DFT results

* CuAlGe (space group F-43m), neutral copper-on-germanium antisite defect (CuGe), 24 atoms per supercell, pure elements as reference: optB86b-vdW (remark: doubtful: it includes the strain energy of another functional's geometry) defect formation energy 0.10 eV
* SnHfSe3 (space group P21/m): r2SCAN computed smallest direct gap 0.370 eV
* ZrNiCuSi2 (space group I-4m2), (100) surface plane, d_slab = 7.4 Å: SCAN+rVV10 work function 4.53 eV
* ordered GaAs0.6Sb0.4 (space group Cm), neutral antimony vacancy defect (VSb), 30-site supercell: r2SCAN (remark: doubtful: the moment doesn't fit the electron count, so bands are partly filled on this k-mesh) net spin moment of the cell 0.889 μB, largest spin moment on one atom 0.180 μB
* ordered BaSi0.75Ge0.25N2 (space group P-4): HSE06 (remark: doubtful: the cell and its end members may not have kept one structure) energy of mixing from BaSiN2 and BaGeN2 in the I-42d structure 10.79 meV/atom
* Pd2AuAgSn4 (space group P-3m1), (10-10) surface plane, d_slab = 10.8 Å: PBEsol surface energy 0.90 J/m²
* 3R-molybdenum(IV) sulfide (space group R3m), molybdenum-site rhodium (RhMo), 1-in-16 replacement: HSE06+D3(BJ) computed widest gap near the Fermi level 0.773 eV, computed gap between filled and empty levels 0.773 eV, net spin moment of the cell 3 μB, largest spin moment on one atom 0.565 μB
* Mg3MnO4 (space group I4/mmm), (100) surface plane, d_slab = 6.4 Å: HSE06 (remark: not the ground state) computed band gap 1.88 eV
* Ba2CaB2Se2S4 (space group P-1): PBEsol volume 24.3 Å³ per atom
* YInZnS3 (space group Cmcm), zinc-site cadmium (CdZn), 1-in-6 replacement: PBEsol substitution energy 0.57 eV
* ordered TiTa0.5Nb0.5N2 (space group I4/mmm), nitrogen-site carbon (CN) (next to 1 Nb, 1 Ta and 4 Ti), 1-in-20 replacement: optB88-vdW density of states within about 0.4 eV of the Fermi level 0.430 states/eV per atom
* HfTiZnGa (space group I-4m2), neutral zinc-on-titanium antisite defect (ZnTi), 32-site supercell: r2SCAN mean outward shift of the defect site's first shell of neighbours -0.015 Å, largest shift of a host atom 0.075 Å